Relaxed structures from a DFT study of Co substituting for Ru at the coincidence interface of RuAl(110) with O-terminated α-quartz SiO2(0001)

They can include metastable forms and reference structures, such as a clean host or a free molecule. Learned potentials proposed many of the starting structures, and made any amorphous part.

A periodic cell (Al66CoO72Ru65Si30, net moment 2.4 μB), relaxed in r2SCAN with the first 38 atoms held:
234
Lattice="0 8.4365 0 -14.9137 0 0 -0.4803 -0.4658 24.4985" pbc="T T T"
Si -7.204 1.386 21.048
Si -12.244 1.448 21.085
Si -4.684 5.603 21.059
Si -9.737 5.685 21.062
Si -2.287 1.564 21.209
Si -14.626 5.866 21.15
O -5.94 1.934 21.897
O -3.353 5.96 21.913
O -13.342 0.714 22.037
O -10.944 1.733 22.004
O -10.786 4.905 22.041
O -5.75 5.009 22.131
O -13.321 6.007 22.081
O -8.534 6.11 22.073
O -8.107 0.61 22.187
O -1.005 1.626 22.215
O -3.445 1.168 22.319
O -0.766 5.387 22.341
Al -2.356 5.418 23.339
Al -5.171 1.172 23.378
Al -14.395 1.254 23.397
Ru -10.044 3.383 23.498
Ru -6.549 3.363 23.513
Al -11.093 0.989 23.643
Al -8.234 5.227 23.639
Al -11.251 5.661 23.627
Ru -9.485 7.542 23.556
Ru -12.856 7.611 23.581
Ru -3.693 7.573 23.608
Al -8.305 1.555 23.715
Ru -0.801 3.388 23.709
Al -14.129 5.356 23.68
Ru -6.838 7.683 23.672
Al -2.236 1.227 23.808
Ru -3.743 3.349 23.796
Al -5.337 5.646 23.759
Ru -0.823 7.485 23.801
Ru -12.723 3.238 23.884
Ru -6.241 1.716 1.103
Ru -12.247 1.821 1.054
Ru -3.24 5.909 1.112
Ru -9.245 5.957 1.142
Ru -0.344 6.01 1.147
Ru -9.261 1.725 1.183
Ru -0.249 1.7 1.198
Ru -3.341 1.762 1.183
Al -7.767 3.842 1.165
Al -4.846 3.869 1.248
Ru -12.217 5.906 1.168
Ru -6.303 5.965 1.181
Al -10.74 8.048 1.155
Al -4.76 8.052 1.2
Al -1.74 3.819 1.297
Al -13.836 3.889 1.335
Al -10.623 3.868 1.319
Al -13.648 8.059 1.256
Al -7.78 8.066 1.259
Al -1.864 8.105 1.276
Al -13.691 1.73 3.32
Al -10.759 1.741 3.314
Al -7.735 1.716 3.29
Al -4.816 1.743 3.308
Al -1.791 1.725 3.3
Ru -12.23 3.845 3.334
Ru -9.216 3.825 3.35
Ru -3.289 3.834 3.313
Ru -6.294 3.856 3.294
Al -10.725 5.939 3.323
Al -4.753 5.945 3.272
Al -13.724 5.954 3.325
Al -7.792 5.966 3.313
Al -1.797 5.958 3.317
Ru -12.206 8.051 3.301
Ru -9.267 8.065 3.308
Ru -6.261 8.051 3.32
Ru -3.308 8.066 3.31
Ru -0.29 8.058 3.3
Ru -0.309 3.84 3.382
Ru -6.272 1.734 5.432
Ru -3.293 1.737 5.396
Ru -0.283 1.733 5.425
Al -10.776 3.833 5.422
Al -7.716 3.846 5.433
Al -4.788 3.847 5.389
Al -1.818 3.842 5.444
Ru -0.305 5.95 5.445
Ru -6.259 5.958 5.398
Ru -3.278 5.958 5.408
Al -13.745 8.05 5.393
Al -10.709 8.061 5.416
Al -7.787 8.059 5.415
Al -4.766 8.067 5.427
Al -1.78 8.068 5.381
Ru -12.24 1.701 5.46
Ru -9.246 1.748 5.454
Al -13.677 3.847 5.456
Ru -9.257 5.925 5.47
Ru -12.222 5.969 5.482
Al -10.784 1.727 7.53
Al -7.751 1.707 7.541
Al -4.739 1.739 7.535
Al -1.801 1.754 7.457
Ru -0.29 3.843 7.524
Ru -3.346 3.859 7.513
Al -13.735 5.906 7.546
Al -7.72 5.981 7.484
Al -4.757 5.98 7.47
Ru -6.273 8.083 7.507
Ru -3.208 8.069 7.495
Al -13.718 1.761 7.572
Ru -9.212 3.828 7.572
Ru -6.285 3.831 7.592
Al -10.747 5.935 7.584
Al -1.796 5.951 7.564
Ru -12.274 8.055 7.559
Ru -9.321 8.056 7.643
Ru -0.266 8.053 7.569
Ru -12.153 3.832 7.679
Al -4.703 8.19 9.427
Al -1.839 3.956 9.454
Ru -9.336 1.649 9.613
Al -13.861 3.806 9.62
Ru -6.212 5.946 9.599
Ru -9.139 6.016 9.625
Ru -0.388 1.7 9.665
Ru -6.219 1.785 9.716
Al -4.738 3.832 9.696
Ru -7.843 3.864 9.675
Co -12.313 5.818 9.668
Ru -13.64 7.969 9.682
Ru -11.013 7.973 9.729
Al -1.779 7.998 9.669
Al -7.56 8.093 9.662
Ru -3.126 1.778 9.758
Ru -10.448 3.887 9.815
Ru -0.259 5.942 9.806
Ru -3.378 6.016 9.765
Ru -12.276 1.719 9.867
Al -7.819 1.831 11.517
Ru -12.198 3.653 11.515
Ru -9.285 7.882 11.468
Al -10.837 5.924 11.598
Al -4.871 6.72 11.605
Al -4.661 1.57 11.706
Al -1.472 2.585 11.725
Al -1.961 5.653 11.732
Al -14.075 1.086 11.759
Al -7.583 5.946 11.752
Al -10.497 1.834 11.948
Al -13.617 6.297 11.936
O -4.647 -0.031 12.65
O -2.255 3.981 12.66
O -7.64 4.586 12.827
O -14.483 8.019 12.804
O -8.92 2.399 12.883
O -13.541 4.657 12.881
O -11.995 6.675 12.9
O -6.28 6.696 12.879
O -14.913 2.377 12.954
O -10.462 0.399 13.061
O -4.538 2.665 13.062
O -1.811 6.645 13.145
Si -8.414 3.645 13.819
Si -3.472 3.614 13.751
Si -0.829 7.676 13.841
Si -5.713 7.91 13.807
Si -14.078 3.487 13.872
Si -11.261 7.727 13.92
O -1.683 0.533 14.346
O -6.806 0.553 14.296
O -4.18 4.956 14.312
O -9.66 4.39 14.552
O -12.924 2.674 14.702
O -12.364 0.088 14.789
O -14.992 4.303 14.925
O -10.244 6.936 14.91
O -2.734 2.875 14.984
O -7.446 3.018 14.964
O -15.05 6.997 15.137
O -4.97 7.313 15.104
Si -12.348 1.465 15.636
Si -2.118 1.512 15.566
Si -7.083 1.569 15.56
Si -9.686 5.602 15.635
Si -4.484 5.855 15.626
Si -14.669 5.606 15.837
O -10.838 1.755 16.148
O -13.102 5.666 16.213
O -8.187 5.838 16.204
O -5.728 1.685 16.42
O -0.8 1.884 16.406
O -3.108 6.037 16.443
O -8.311 1.029 16.464
O -3.205 0.861 16.57
O -5.639 5.223 16.572
O -13.263 1.214 16.939
O -10.635 5.179 16.872
Si -9.711 1.315 17.238
O -0.612 5.438 17.183
Si -7.075 5.414 17.312
Si -4.565 1.14 17.397
Si -12.112 5.424 17.467
Si -14.73 1.385 17.571
Si -2.149 5.545 17.637
O -10.125 -0.051 18.013
O -4.998 -0.251 18.076
O -7.479 4.044 18.076
O -2.604 4.085 18.125
O -0.366 -0.005 18.18
O -9.565 2.511 18.314
O -12.608 4.119 18.278
O -6.999 6.58 18.431
O -12.107 6.706 18.451
O -4.347 2.218 18.586
O -14.666 2.493 18.741
O -2.197 6.612 18.85
Si -8.57 3.479 19.146
Si -6.033 7.627 19.184
Si -11.099 7.764 19.154
Si -3.545 3.437 19.254
Si -13.64 3.559 19.386
Si -1.228 7.785 19.379
O -6.894 0.392 19.814
O -11.961 0.532 19.788
O -4.534 4.554 19.837
O -9.348 4.716 19.822
O -14.524 4.759 19.999
O -2.173 0.452 20.067
O -10.299 7.031 20.348
O -7.911 2.658 20.357
O -5.219 6.967 20.395
O -2.617 2.959 20.498
O -15.123 7.243 20.503
O -12.827 2.868 20.583

A periodic cell (Al66CoO72Ru65Si30, net moment 0.8 μB), relaxed in r2SCAN with the first 38 atoms held:
234
Lattice="0 8.4365 0 -14.9137 0 0 -0.4803 -0.4658 24.4985" pbc="T T T"
Si -7.204 1.386 21.048
Si -12.244 1.448 21.085
Si -4.684 5.603 21.059
Si -9.737 5.685 21.062
Si -2.287 1.564 21.209
Si -14.626 5.866 21.15
O -5.94 1.934 21.897
O -3.353 5.96 21.913
O -13.342 0.714 22.037
O -10.944 1.733 22.004
O -10.786 4.905 22.041
O -5.75 5.009 22.131
O -13.321 6.007 22.081
O -8.534 6.11 22.073
O -8.107 0.61 22.187
O -1.005 1.626 22.215
O -3.445 1.168 22.319
O -0.766 5.387 22.341
Al -2.356 5.418 23.339
Al -5.171 1.172 23.378
Al -14.395 1.254 23.397
Ru -10.044 3.383 23.498
Ru -6.549 3.363 23.513
Al -11.093 0.989 23.643
Al -8.234 5.227 23.639
Al -11.251 5.661 23.627
Ru -9.485 7.542 23.556
Ru -12.856 7.611 23.581
Ru -3.693 7.573 23.608
Al -8.305 1.555 23.715
Ru -0.801 3.388 23.709
Al -14.129 5.356 23.68
Ru -6.838 7.683 23.672
Al -2.236 1.227 23.808
Ru -3.743 3.349 23.796
Al -5.337 5.646 23.759
Ru -0.823 7.485 23.801
Ru -12.723 3.238 23.884
Ru -6.243 1.717 1.103
Ru -12.248 1.82 1.054
Ru -3.243 5.911 1.113
Ru -9.246 5.959 1.141
Ru -0.346 6.01 1.147
Ru -9.263 1.726 1.183
Ru -0.249 1.701 1.197
Ru -3.341 1.762 1.184
Al -7.769 3.843 1.164
Al -4.846 3.87 1.246
Ru -12.219 5.906 1.168
Ru -6.303 5.966 1.18
Al -10.742 8.049 1.156
Al -4.76 8.054 1.199
Al -1.743 3.82 1.295
Al -13.837 3.89 1.335
Al -10.625 3.869 1.318
Al -13.651 8.06 1.257
Al -7.781 8.067 1.258
Al -1.866 8.105 1.277
Al -13.694 1.73 3.322
Al -10.759 1.742 3.315
Al -7.738 1.719 3.289
Al -4.818 1.745 3.304
Al -1.792 1.727 3.299
Ru -12.233 3.845 3.336
Ru -9.22 3.828 3.348
Ru -3.293 3.836 3.311
Ru -6.296 3.858 3.291
Al -10.725 5.941 3.319
Al -4.756 5.946 3.274
Al -13.728 5.955 3.323
Al -7.793 5.968 3.311
Al -1.805 5.958 3.315
Ru -12.209 8.052 3.304
Ru -9.269 8.067 3.306
Ru -6.262 8.052 3.319
Ru -3.31 8.068 3.313
Ru -0.295 8.057 3.302
Ru -0.311 3.841 3.381
Ru -6.27 1.741 5.426
Ru -3.298 1.739 5.393
Ru -0.286 1.735 5.426
Ru -9.249 1.755 5.448
Al -10.779 3.833 5.426
Al -7.719 3.846 5.429
Al -1.827 3.844 5.439
Al -4.791 3.855 5.385
Ru -0.316 5.949 5.437
Ru -6.266 5.963 5.401
Ru -3.284 5.964 5.412
Al -13.753 8.047 5.398
Al -10.709 8.063 5.412
Al -7.79 8.066 5.412
Al -4.772 8.07 5.428
Al -1.781 8.073 5.388
Ru -12.245 1.702 5.465
Al -13.681 3.849 5.459
Ru -9.259 5.926 5.466
Ru -12.223 5.967 5.476
Al -10.786 1.725 7.528
Al -7.743 1.719 7.527
Al -4.747 1.747 7.534
Al -1.812 1.756 7.454
Ru -0.307 3.837 7.515
Ru -3.354 3.866 7.511
Al -13.768 5.915 7.52
Al -7.749 5.992 7.489
Al -4.767 5.988 7.479
Ru -12.273 8.043 7.545
Ru -6.283 8.084 7.509
Ru -3.217 8.074 7.496
Al -13.721 1.759 7.575
Ru -9.22 3.837 7.582
Ru -6.288 3.85 7.58
Al -10.735 5.941 7.578
Al -1.8 5.961 7.57
Ru -9.326 8.068 7.633
Ru -0.269 8.067 7.59
Ru -12.161 3.833 7.693
Al -4.715 8.198 9.43
Al -1.855 3.968 9.457
Ru -9.301 1.694 9.603
Al -13.93 3.796 9.629
Co -9.167 6.035 9.575
Ru -6.265 5.96 9.607
Al -7.612 8.102 9.627
Ru -0.408 1.706 9.676
Ru -6.231 1.801 9.708
Al -4.755 3.843 9.69
Ru -7.832 3.936 9.669
Ru -12.342 5.826 9.683
Ru -13.598 8.034 9.681
Ru -10.954 7.992 9.718
Al -1.795 7.993 9.68
Ru -3.133 1.785 9.756
Ru -10.406 3.93 9.82
Ru -0.291 5.947 9.793
Ru -3.405 6.023 9.768
Ru -12.237 1.767 9.856
Al -7.805 1.89 11.511
Ru -12.204 3.61 11.483
Ru -9.26 7.865 11.464
Al -10.772 5.927 11.603
Al -4.897 6.713 11.606
Al -4.681 1.572 11.701
Al -1.46 2.599 11.736
Al -1.968 5.664 11.727
Al -14.06 1.101 11.771
Al -7.641 5.95 11.77
Al -10.48 1.806 11.944
Al -13.588 6.286 11.945
O -4.673 -0.036 12.642
O -2.257 3.986 12.659
O -7.637 4.547 12.798
O -14.462 8.013 12.8
O -8.922 2.382 12.894
O -13.532 4.637 12.867
O -11.959 6.638 12.925
O -6.297 6.68 12.887
O -10.432 0.364 13.048
O -14.913 2.373 12.967
O -4.534 2.659 13.061
O -1.799 6.645 13.145
Si -3.47 3.611 13.75
Si -8.413 3.636 13.82
Si -0.813 7.674 13.837
Si -5.726 7.899 13.807
Si -14.067 3.484 13.875
Si -11.237 7.71 13.926
O -6.814 0.544 14.301
O -1.669 0.529 14.343
O -4.181 4.95 14.314
O -9.649 4.4 14.546
O -12.918 2.673 14.712
O -12.343 0.092 14.774
O -14.98 4.308 14.923
O -10.226 6.945 14.94
O -2.726 2.871 14.979
O -7.444 3.015 14.967
O -15.032 6.999 15.134
O -4.972 7.307 15.102
Si -12.338 1.459 15.635
Si -2.109 1.509 15.561
Si -7.079 1.565 15.563
Si -9.673 5.599 15.645
Si -4.478 5.853 15.626
Si -14.657 5.608 15.837
O -10.831 1.753 16.151
O -13.09 5.664 16.215
O -8.172 5.827 16.209
O -5.721 1.683 16.416
O -0.792 1.883 16.404
O -3.099 6.039 16.437
O -8.304 1.029 16.474
O -3.198 0.858 16.565
O -5.626 5.22 16.581
O -13.257 1.198 16.934
O -10.624 5.168 16.877
Si -9.705 1.315 17.244
O -0.604 5.441 17.181
Si -7.061 5.409 17.32
Si -4.557 1.14 17.394
Si -12.102 5.421 17.469
Si -14.722 1.382 17.567
Si -2.142 5.547 17.634
O -10.118 -0.049 18.02
O -4.992 -0.248 18.077
O -7.468 4.041 18.086
O -2.598 4.089 18.125
O -0.362 -0.005 18.18
O -9.562 2.514 18.316
O -12.601 4.118 18.281
O -6.991 6.58 18.434
O -12.099 6.704 18.45
O -4.339 2.221 18.58
O -14.656 2.492 18.736
O -2.194 6.614 18.846
Si -8.567 3.481 19.149
Si -6.027 7.63 19.185
Si -11.097 7.765 19.157
Si -3.54 3.44 19.252
Si -13.637 3.56 19.386
Si -1.226 7.787 19.379
O -6.891 0.395 19.812
O -11.962 0.532 19.788
O -4.532 4.555 19.835
O -9.346 4.719 19.821
O -14.522 4.759 19.999
O -2.172 0.453 20.066
O -7.915 2.658 20.363
O -10.299 7.033 20.352
O -5.216 6.97 20.397
O -2.616 2.959 20.497
O -15.123 7.244 20.503
O -12.827 2.869 20.585

A slab (Al66CoO72Ru65Si30, net moment 3.5 μB), relaxed in r2SCAN with the first 38 atoms held:
234
Lattice="0 8.4365 0 -14.9137 0 0 0 0 36.77" pbc="T T F"
Si -7.204 1.386 15.148
Si -12.244 1.448 15.185
Si -4.684 5.603 15.159
Si -9.737 5.685 15.162
Si -14.626 5.866 15.25
Si -2.287 1.564 15.309
O -5.94 1.934 15.997
O -3.353 5.96 16.013
O -13.342 0.714 16.137
O -10.944 1.733 16.104
O -10.786 4.905 16.141
O -5.75 5.009 16.231
O -13.321 6.007 16.181
O -8.534 6.11 16.173
O -8.107 0.61 16.287
O -1.005 1.626 16.315
O -3.445 1.168 16.419
O -0.766 5.387 16.441
Al -2.356 5.418 17.439
Al -5.171 1.172 17.478
Al -14.395 1.254 17.497
Ru -10.044 3.383 17.598
Ru -6.549 3.363 17.613
Al -11.093 0.989 17.743
Al -8.234 5.227 17.739
Al -11.251 5.661 17.727
Ru -9.485 7.542 17.656
Ru -12.856 7.611 17.681
Ru -3.693 7.573 17.708
Al -8.305 1.555 17.815
Ru -0.801 3.388 17.809
Al -14.129 5.356 17.78
Ru -6.838 7.683 17.772
Al -2.236 1.227 17.909
Ru -3.743 3.349 17.896
Al -5.337 5.646 17.859
Ru -0.823 7.485 17.901
Ru -12.723 3.238 17.984
O -13.852 2.837 6.517
O -3.94 2.79 6.52
O -1.363 6.989 6.504
O -8.907 2.72 6.586
O -11.407 6.956 6.597
O -6.419 6.984 6.591
O -14.807 1.983 7.498
O -4.861 2.014 7.595
O -12.311 6.102 7.624
O -2.32 6.217 7.551
O -9.785 1.904 7.669
O -7.322 6.194 7.673
Si -13.894 3.189 8.094
Si -8.885 3.176 8.137
Si -3.903 3.24 8.072
Si -6.386 7.44 8.142
Si -1.37 7.437 8.057
Si -11.424 7.354 8.165
O -2.024 0.366 8.549
O -9.602 4.503 8.648
O -4.529 4.609 8.582
O -12.162 0.229 8.694
O -7.046 0.357 8.651
O -14.596 4.506 8.655
O -2.671 2.876 9.045
O -12.68 2.799 9.082
O -7.62 2.885 9.101
O -10.179 7.028 9.141
O -5.139 7.108 9.112
O -0.157 7.075 9.058
Si -2.125 1.498 9.686
Si -14.579 5.693 9.74
Si -4.608 5.717 9.746
Si -12.165 1.428 9.769
Si -7.102 1.506 9.776
Si -9.632 5.644 9.784
O -10.678 1.659 10.346
O -13.098 5.897 10.349
O -0.686 1.807 10.356
O -8.163 5.87 10.413
O -3.164 5.987 10.425
O -5.651 1.75 10.451
O -3.145 0.978 10.831
O -8.156 1.05 10.916
O -5.642 5.191 10.875
O -13.167 1.053 10.992
O -10.643 5.183 10.966
O -0.663 5.326 10.961
Si -4.581 1.187 11.531
Si -9.639 1.251 11.516
Si -7.1 5.387 11.538
Si -14.644 1.339 11.579
Si -12.116 5.462 11.561
Si -2.138 5.508 11.582
O -5.074 8.215 12.143
O -0.334 0.001 12.245
O -7.546 3.987 12.212
O -2.605 4.081 12.176
O -10.071 8.3 12.213
O -12.646 4.135 12.306
O -9.652 2.457 12.59
O -12.093 6.668 12.632
O -4.419 2.253 12.74
O -14.619 2.487 12.719
O -7.03 6.535 12.672
O -2.111 6.603 12.781
Si -8.616 3.459 13.312
Si -3.533 3.455 13.337
Si -6.039 7.633 13.307
Si -11.106 7.739 13.321
Si -13.642 3.555 13.438
Si -1.216 7.783 13.425
O -6.902 0.408 13.913
O -11.974 0.524 13.894
O -4.505 4.581 13.928
O -9.375 4.741 13.912
O -14.522 4.74 14.098
O -2.161 0.431 14.164
O -7.92 2.687 14.529
O -5.181 6.995 14.503
O -10.321 7.054 14.541
O -12.827 2.853 14.633
O -2.596 2.951 14.567
O -0.221 7.22 14.566
Ru -12.733 1.352 19.647
Ru -6.721 1.249 19.702
Ru -3.727 5.444 19.716
Ru -9.724 5.491 19.737
Ru -0.832 5.543 19.742
Ru -0.733 1.231 19.795
Ru -9.74 1.258 19.776
Ru -3.822 1.29 19.786
Al -8.244 3.376 19.759
Al -5.325 3.4 19.849
Ru -12.699 5.439 19.758
Ru -6.782 5.498 19.777
Al -11.221 7.583 19.752
Al -5.241 7.585 19.804
Al -14.321 3.422 19.929
Al -11.103 3.401 19.912
Al -2.232 3.351 19.893
Al -14.137 7.592 19.854
Al -8.258 7.598 19.857
Al -2.348 7.637 19.882
Al -8.214 1.247 21.875
Al -14.184 1.265 21.915
Al -11.241 1.276 21.889
Al -5.291 1.275 21.912
Al -2.283 1.256 21.899
Ru -12.712 3.379 21.921
Ru -9.694 3.364 21.941
Ru -6.78 3.381 21.897
Ru -3.778 3.368 21.921
Al -14.217 5.489 21.891
Al -11.207 5.477 21.895
Al -8.256 5.503 21.9
Al -5.249 5.474 21.876
Al -2.293 5.492 21.916
Ru -12.692 7.592 21.891
Ru -9.746 7.601 21.908
Ru -6.74 7.587 21.926
Ru -3.795 7.595 21.926
Ru -0.78 7.592 21.912
Ru -0.8 3.373 21.972
Ru -12.718 1.239 24.027
Ru -9.729 1.279 24.014
Ru -6.757 1.263 24.024
Ru -3.775 1.264 24.015
Ru -0.784 1.263 24.019
Al -14.167 3.371 24.034
Al -11.243 3.372 24.019
Al -8.212 3.375 24.047
Al -5.293 3.372 24.006
Al -2.296 3.374 24.043
Ru -12.723 5.502 24.009
Ru -9.727 5.467 24.022
Ru -6.747 5.485 24.014
Ru -3.783 5.486 24.018
Ru -0.786 5.486 24.012
Al -14.219 7.591 24.016
Al -11.213 7.589 24.017
Al -8.263 7.591 24.032
Al -2.271 7.592 24.022
Al -5.261 7.594 24.053
Al -11.234 1.272 26.05
Al -11.237 5.482 26.029
Al -8.234 1.236 26.085
Al -14.209 1.293 26.115
Al -5.258 1.258 26.128
Al -2.275 1.261 26.107
Ru -3.825 3.376 26.099
Ru -0.75 3.373 26.119
Al -14.222 5.468 26.089
Al -8.232 5.514 26.09
Al -5.261 5.493 26.132
Al -2.272 5.494 26.104
Ru -3.733 7.593 26.142
Ru -12.634 3.373 26.238
Ru -9.691 3.374 26.225
Ru -6.814 3.376 26.213
Ru -12.767 7.602 26.231
Ru -9.83 7.594 26.236
Ru -6.757 7.592 26.154
Ru -0.735 7.607 26.196
Al -2.3 3.375 27.988
Ru -9.779 1.189 28.138
Co -12.658 1.331 28.105
Ru -12.685 5.435 28.134
Ru -9.808 5.547 28.13
Al -14.269 3.351 28.231
Al -5.25 3.372 28.192
Al -8.162 7.582 28.232
Al -5.227 7.59 28.158
Ru -6.769 1.284 28.258
Ru -3.733 1.266 28.33
Ru -0.796 1.26 28.294
Ru -6.766 5.458 28.266
Ru -3.726 5.48 28.333
Ru -0.79 5.499 28.269
Al -2.242 7.592 28.254
Ru -11.022 3.348 28.448
Ru -8.409 3.371 28.437
Ru -14.091 7.618 28.413
Ru -11.486 7.615 28.457
Al -14.044 1.158 30.096
Al -5.278 1.245 30.132
Al -14.131 5.539 30.14
Al -5.271 5.496 30.133
Al -11.244 1.238 30.225
Al -8.346 1.371 30.168
Al -2.225 1.985 30.222
Ru -12.731 3.356 30.217
Al -2.192 4.781 30.214
Al -8.367 5.377 30.155
Ru -9.691 7.601 30.214
Al -11.226 5.486 30.252

A slab (Al66CoO72Ru65Si30, net moment 3.5 μB), relaxed in r2SCAN with the first 38 atoms held:
234
Lattice="0 8.4365 0 -14.9137 0 0 0 0 36.77" pbc="T T F"
Si -7.204 1.386 15.148
Si -12.244 1.448 15.185
Si -4.684 5.603 15.159
Si -9.737 5.685 15.162
Si -14.626 5.866 15.25
Si -2.287 1.564 15.309
O -5.94 1.934 15.997
O -3.353 5.96 16.013
O -13.342 0.714 16.137
O -10.944 1.733 16.104
O -10.786 4.905 16.141
O -5.75 5.009 16.231
O -13.321 6.007 16.181
O -8.534 6.11 16.173
O -8.107 0.61 16.287
O -1.005 1.626 16.315
O -3.445 1.168 16.419
O -0.766 5.387 16.441
Al -2.356 5.418 17.439
Al -5.171 1.172 17.478
Al -14.395 1.254 17.497
Ru -10.044 3.383 17.598
Ru -6.549 3.363 17.613
Al -11.093 0.989 17.743
Al -8.234 5.227 17.739
Al -11.251 5.661 17.727
Ru -9.485 7.542 17.656
Ru -12.856 7.611 17.681
Ru -3.693 7.573 17.708
Al -8.305 1.555 17.815
Ru -0.801 3.388 17.809
Al -14.129 5.356 17.78
Ru -6.838 7.683 17.772
Al -2.236 1.227 17.909
Ru -3.743 3.349 17.896
Al -5.337 5.646 17.859
Ru -0.823 7.485 17.901
Ru -12.723 3.238 17.984
O -13.852 2.838 6.517
O -3.941 2.79 6.521
O -1.363 6.989 6.505
O -8.908 2.72 6.586
O -11.407 6.956 6.597
O -6.42 6.984 6.592
O -14.808 1.984 7.497
O -4.862 2.014 7.596
O -12.312 6.103 7.625
O -2.321 6.218 7.552
O -9.786 1.905 7.669
O -7.322 6.195 7.673
Si -13.894 3.19 8.094
Si -8.886 3.176 8.138
Si -3.904 3.24 8.073
Si -6.387 7.44 8.143
Si -1.371 7.438 8.057
Si -11.425 7.355 8.166
O -2.024 0.367 8.549
O -9.603 4.503 8.649
O -4.53 4.61 8.582
O -12.162 0.229 8.694
O -7.047 0.358 8.651
O -14.597 4.506 8.655
O -2.672 2.877 9.046
O -12.681 2.8 9.082
O -7.622 2.885 9.102
O -10.18 7.028 9.142
O -5.14 7.108 9.113
O -0.158 7.075 9.058
Si -2.126 1.498 9.686
Si -14.579 5.693 9.74
Si -4.609 5.717 9.746
Si -12.166 1.429 9.769
Si -7.103 1.506 9.777
Si -9.633 5.644 9.784
O -10.679 1.66 10.346
O -13.098 5.898 10.349
O -0.687 1.807 10.357
O -8.163 5.87 10.413
O -3.164 5.987 10.425
O -5.652 1.75 10.451
O -3.146 0.977 10.83
O -8.157 1.05 10.916
O -5.643 5.191 10.875
O -13.168 1.053 10.992
O -10.644 5.183 10.966
O -0.664 5.326 10.961
Si -4.582 1.187 11.531
Si -9.64 1.251 11.516
Si -7.101 5.387 11.538
Si -14.645 1.339 11.579
Si -12.116 5.461 11.561
Si -2.138 5.508 11.582
O -5.074 8.215 12.142
O -0.335 0 12.245
O -7.547 3.987 12.211
O -2.606 4.081 12.176
O -10.073 8.299 12.212
O -12.647 4.135 12.305
O -9.653 2.456 12.591
O -12.094 6.667 12.633
O -4.419 2.252 12.74
O -14.619 2.486 12.72
O -7.03 6.534 12.672
O -2.112 6.602 12.781
Si -8.617 3.459 13.312
Si -3.534 3.455 13.337
Si -6.039 7.633 13.307
Si -11.106 7.738 13.321
Si -13.642 3.555 13.438
Si -1.216 7.782 13.425
O -6.903 0.408 13.913
O -11.974 0.524 13.895
O -4.506 4.581 13.928
O -9.375 4.74 13.912
O -14.522 4.74 14.098
O -2.161 0.431 14.164
O -7.92 2.687 14.528
O -5.181 6.995 14.502
O -10.32 7.054 14.541
O -12.827 2.853 14.633
O -2.597 2.951 14.567
O -0.221 7.22 14.566
Ru -12.733 1.352 19.648
Ru -6.72 1.249 19.702
Ru -3.726 5.444 19.715
Ru -9.724 5.493 19.737
Ru -0.832 5.543 19.742
Ru -0.733 1.232 19.794
Ru -9.74 1.258 19.776
Ru -3.823 1.29 19.785
Al -8.244 3.376 19.759
Al -5.326 3.401 19.848
Ru -12.699 5.441 19.759
Ru -6.782 5.498 19.777
Al -11.222 7.583 19.754
Al -5.24 7.585 19.805
Al -14.32 3.422 19.928
Al -11.103 3.402 19.911
Al -2.232 3.352 19.891
Al -14.137 7.593 19.855
Al -8.258 7.599 19.857
Al -2.349 7.638 19.882
Al -8.212 1.249 21.874
Al -14.184 1.267 21.914
Al -11.241 1.276 21.889
Al -5.293 1.275 21.913
Al -2.284 1.257 21.896
Ru -12.712 3.38 21.921
Ru -9.695 3.365 21.941
Ru -6.781 3.383 21.898
Ru -3.778 3.369 21.917
Al -14.217 5.489 21.892
Al -11.207 5.478 21.897
Al -8.256 5.503 21.902
Al -5.249 5.476 21.876
Al -2.292 5.492 21.916
Ru -12.694 7.591 21.896
Ru -9.746 7.602 21.908
Ru -6.741 7.587 21.926
Ru -3.793 7.595 21.928
Ru -0.78 7.593 21.913
Ru -0.8 3.374 21.969
Ru -12.717 1.242 24.026
Ru -9.726 1.276 24.009
Ru -6.759 1.268 24.029
Ru -3.773 1.262 24.012
Ru -0.786 1.263 24.014
Al -14.169 3.373 24.028
Al -11.243 3.374 24.012
Al -8.22 3.377 24.049
Al -5.285 3.371 23.997
Al -2.299 3.375 24.036
Ru -12.723 5.505 24.018
Ru -9.73 5.471 24.023
Ru -6.745 5.482 24.017
Ru -3.783 5.489 24.016
Ru -0.783 5.485 24.015
Al -14.221 7.593 24.021
Al -11.21 7.592 24.02
Al -8.259 7.59 24.034
Al -2.266 7.59 24.025
Al -5.264 7.596 24.054
Al -11.231 5.481 26.05
Al -8.244 1.239 26.098
Al -14.225 1.282 26.108
Al -11.219 1.268 26.051
Al -5.254 1.253 26.127
Al -2.273 1.257 26.105
Ru -3.825 3.375 26.096
Ru -0.76 3.376 26.107
Al -14.221 5.467 26.108
Al -8.234 5.51 26.094
Al -5.258 5.497 26.13
Al -2.274 5.492 26.105
Ru -3.73 7.592 26.139
Ru -12.659 3.373 26.21
Ru -9.707 3.377 26.213
Ru -6.796 3.374 26.201
Ru -12.76 7.594 26.227
Ru -9.823 7.591 26.23
Ru -6.762 7.594 26.16
Ru -0.728 7.592 26.207
Al -2.294 3.374 27.987
Ru -9.775 5.515 28.15
Ru -9.775 1.233 28.155
Ru -12.664 1.353 28.164
Al -14.32 3.373 28.24
Al -5.249 3.374 28.19
Ru -12.666 5.396 28.166
Al -8.208 7.593 28.235
Al -5.222 7.593 28.159
Ru -0.805 1.247 28.291
Ru -6.751 1.274 28.269
Ru -3.729 1.27 28.322
Co -11.062 3.376 28.322
Ru -6.753 5.476 28.27
Ru -3.73 5.478 28.324
Ru -0.804 5.501 28.292
Al -2.248 7.592 28.259
Ru -8.338 3.373 28.384
Ru -14.057 7.593 28.42
Ru -11.463 7.59 28.462
Al -5.252 1.243 30.138
Al -5.255 5.502 30.139
Al -14.146 1.35 30.163
Al -8.335 1.337 30.166
Al -2.227 1.974 30.223
Ru -12.647 3.373 30.198
Al -2.227 4.771 30.223
Al -14.147 5.394 30.165
Al -8.338 5.407 30.164
Al -11.206 1.246 30.265
Al -11.204 5.499 30.266
Ru -9.695 7.591 30.254
